{"compound": "Ti_W defect 3.1 Å beneath the Si-terminated surface of tetragonal WSi₂(112)", "method": "rev-vdW-DF2", "signed vertical distance of Ti above the clean slab's top atoms [Å]": -3.07, "off-center displacement of Ti [Å]": 0.07, "nearest Ti–Si separation [Å]": 2.62, "nearest Ti–W separation [Å]": 3.14, "net Bader charge of Ti [e]": 1.10, "largest atomic displacement in the host lattice [Å]": 0.37}
{"compound": "β-Si₃N₄(0001) surface with OH and NH densities of 6.0 and 6.0 nm⁻², respectively", "system": "reaction N-H* + Hf(NO3)4 → N-Hf(NO3)3* + HNO3, 1.50 nm² cell", "method": "ωB97M-V//r2SCAN+rVV10", "remark": "not checked against measurements; other bonds change too; the slab has a lower form", "reaction energy with the products still adsorbed, referenced to the separated reactants [eV]": -0.17, "energy of the separated products relative to the separated reactants [eV]": 0.46, "energy cost of desorbing the volatile by-product [eV]": 0.63}
{"compound": "Pb-doped monoclinic ZrO₂ (P21/c) with Pb on 9.38% of cation sites and charge-compensating vacancies on 4.69% of O sites", "system": "stress-free, one quasi-random Zr29Pb3O61 cell", "method": "r2SCAN+rVV10", "remark": "not checked against measurements", "average high-frequency dielectric constant ε_∞": 5.12}
{"compound": "bare Rh(111)", "system": "O atom (bonded to H and O) of intact adsorbed H2O2, coverage 1.01 per nm²", "method": "r2SCAN on r2SCAN+rVV10 geometries", "remark": "at best metastable, as a reacted form is lower", "ground-state partial charge on O from Bader analysis [e]": -0.59, "atoms-in-molecules (AIM) charge on O with the core vacancy present and its charge counted [e]": -0.52, "adsorbate Bader electron gain in the core-hole state (overstates charge transfer)": 0.82}